Calculated properties

Q: What does ωB97M-V/C-PCM//B3LYP-D4 give for the aqueous cleavage of the Si-O bond of Si(OH)3-OSiH3 (a cluster model of SiO2) by water (helped by H2PO4⁻) (3 further explicit waters, etchant at 1 mol/L, associative path) (remark: this method missed its lab check; the change with temperature is unreliable)?
A: The per-bond log10 TST rate (rate in s⁻¹) for 1 M etchant at T = 80 °C is 3.6 and the per-bond log10 TST rate (rate in s⁻¹) for 1 M etchant at T = 160 °C is 3.4.

Q: What does r2SCAN-D4//ωB97X-D3(BJ) give for the gas-phase dissociative electron attachment e⁻ + MoCpH → MoH⁻ + Cp (remark: not checked against measurements; a ground state's spin is unsure)?
A: The thermodynamic energy threshold E_thr at 0 K is 2.42 eV.

Q: What does HSE06 hybrid DFT give for a Si DB backed by three Si atoms near the Si(001)/SiO2 interface, interface model 3 (0.8 Å into the Si from interface 2, total charge +1, reaction: Si-H + H on an anion → bare Si + H2) (remark: one path at one site in one model; the H2 is bound to the site; this method missed its lab check)?
A: The reverse energy barrier is 0.25 eV.

Q: What does HSE06 on r2SCAN+rVV10 geometries give for m-phase Hf0.5Zr0.5O2 (P21/c) with a titanium content of 9.38% of all cations (fully relaxed Zr15Hf14Ti3O64 supercell, one special quasi-random structure) (remark: not checked against measurements)?
A: The ΔE_HOMO relative to the polar Pca2_1 phase, aligned at the anions is 0.04 eV and the conduction band edge relative to that of the polar Pca21 phase, with levels aligned at the anions is -0.03 eV.

Task: estimate the transition-state theory on ωB97M-V//r2SCAN+rVV10 result for the reaction [C2H3O2]* + Hf(MeCp)2Me(OMe) → Me* + [C2H3O2]Hf(MeCp)2(OMe) (Hf(MeCp)2Me(OMe) = methoxo(methyl)bis(methylcyclopentadienyl)hafnium) at a full inhibitor layer of acetic acid (bound by AcOH + OH* → C2H3O2* + H2O; 3.4 per nm²), less one molecule per cell, on a-SiO2 slab with 4.1 surface OH per nm² (A = 1.45 nm², P = 10 Pa) (remark: not checked against measurements; an unconfirmed saddle; one patch of a glass that a learned potential made; the slab has a lower form; with estimated vibrations).
Answer: log10 of the surface reaction rate constant relative to the adsorbed state, k in s⁻¹, T = 250 °C -7.1

Task: estimate the PBE0-D3(BJ)//ωB97X-D3(BJ) result for the gas-phase activation of NH3 by Rh(Me-amd)(CO)2 to give the oxidative addition product RhH(Me-amd)(NH2)(CO)2 (Me-amd: N,N'-dimethylacetamidinate) (remark: the same calculation in ωB97M-V missed its lab check on transition metals' reaction enthalpies; a species has a lower, rearranged form).
Answer: heat of reaction ΔH at 298 K 111.1 kJ/mol

Q: What does PBEsol + non-self-consistent spin-orbit coupling on rescaled r2SCAN geometries give for a free-standing (10-10) slab, 1.9 nm thick, of Os [P6_3/mmc] (16-atomic-layer slab, Os-terminated on both sides with an unrelaxed first interlayer spacing of 0.79 Å) (remark: functionals differ widely on its moments)?
A: The DOS at E_F is 0.848 states/(eV atom).

Q: What does rev-vdW-DF2 give for CH3CH2CH2CH2(ads) on Al-terminated CuAl2(001), θ phase (remark: this method missed its lab check)?
A: The reaction energy of formation from gaseous CH4 and gaseous H2 is 1.99 eV.

Q: What does ωB97X-D3(BJ) give for gaseous BiMe3 (name: trimethylbismuth)?
A: The zero-point vibrational energy is 2.948 eV.

Q: What does harmonic transition-state theory on optB88-vdW//rev-vdW-DF2 give for the surface reaction CH3C_ads → CH2C_ads + H_ads on TiN(100), N/Ti termination (remark: the same calculation in rev-vdW-DF2 missed its lab check on barriers; the saddle has no imaginary mode on a rigid slab)?
A: The log10 of the forward rate constant in s⁻¹ at 200 °C is 3.3, the log10 of the forward rate constant in s⁻¹ at 300 °C is 4.8, the log10 of the forward rate constant in s⁻¹ at 400 °C is 5.9 and the log10 k_b (s⁻¹ per site, unit coverages) at 300 °C is 8.5.

Task: estimate the r2SCAN meta-GGA result for an Al interstitial defect (Al_i) in β-Si3N4 [P6_3/m].
Answer: distance between Al and its nearest neighbor N in the +3 charge state 2.26 Å, distance between Al and its nearest neighbor N in the +2 charge state 2.15 Å, distance between Al and its nearest neighbor N in the +1 charge state 1.74 Å, distance between Al and its nearest neighbor N in the -3 charge state 1.84 Å, distance between Al and its nearest neighbor N in the -4 charge state 1.84 Å and distance between Al and its nearest neighbor N in the -5 charge state 1.88 Å

Task: estimate the transition-state theory with Eckart tunneling on CCSD(T)//ωB97X-D3(BJ) result for the homogeneous gas reaction MoO2Cl2 + SiCl3 → MoO2Cl + SiCl4 (abstraction route) (remark: not checked against measurements; overstated, as the saddle lies below the reactants; its basis overbinds saddles with such heavy atoms, so the barrier is probably too low).
Answer: decadic logarithm of the reaction rate constant in cm³ per molecule per second at 100 °C in the high-pressure limit -15.4, decadic logarithm of the reaction rate constant in cm³ per molecule per second at 200 °C in the high-pressure limit -15.4, decadic logarithm of the reaction rate constant in cm³ per molecule per second at 300 °C in the high-pressure limit -15.4 and decadic logarithm of the reaction rate constant in cm³ per molecule per second at 400 °C in the high-pressure limit -15.4

Task: estimate the rev-vdW-DF2 result for the NH3/Rh(111) adsorption system (remark: this method missed its lab check).
Answer: adsorption energy E_ads (negative = bound) -1.14 eV

Q: What does LAK on r2SCAN geometries give for an In atom (bonded to 6 O; 3.84 Å from the defect) at interstitial H (charge -1; as H on metal; nearest metals In at 1.8 Å, Zn at 1.9 Å, In at 2.7 Å, Zn at 2.8 Å and Zn at 3.6 Å) in amorphous In-Ga-Zn oxide (In:Ga:Zn = 5:1:3) (remark: such values missed their lab check, which had only other elements; a learned potential made the glass; usually not the lowest form at this charge)?
A: The C_Q(¹¹⁵In) is 244 MHz.

Task: estimate the r2SCAN-D4/SMD//B3LYP-D4 with 12 explicit outer waters result for the reaction [NbO(OH)3(H2O)2] + H3PO4 ⇌ [NbO(H2PO4)(OH)2(H2O)2] + H2O in aqueous solution (ligand, in any protonation state: phosphate) (remark: not checked against measurements, and ωB97M-V/SMD's mean absolute error on binding constants is 1.8 log units).
Answer: log10 equilibrium constant (25 °C) 2.4

Q: What does r2SCAN+rVV10 give for Sn-doped monoclinic HfO2 (P21/c) with 6.25% of cation sites doped and uncompensated O vacancies on 1.56% of O sites (fully relaxed Hf30Sn2O63 supercell, one special quasi-random structure)?
A: The effective CN of Sn is 5.4, the mean bond length around Sn is 2.164 Å, the effective CN of Hf is 6.7, the mean bond length around Hf is 2.123 Å, the effective CN of O is 3.4 and the mean bond length around O is 2.125 Å.